Computed values

Q: What does r2SCAN on HSE06 geometries give for a hydrogen interstitial neighboring a substitutional calcium impurity at the aluminum site in aluminum nitride AlN (charge +1, spin 1/2, about C1 symmetry, nucleus: Al with 4 N at 1.85 to 1.94 Å, 1.94 Å from the atom with the most spin)?
A: The quadrupole coupling eQVzz/h of ²⁷Al is 8.71 MHz and the net spin on the atom (in its Voronoi cell) is -0.003 electrons.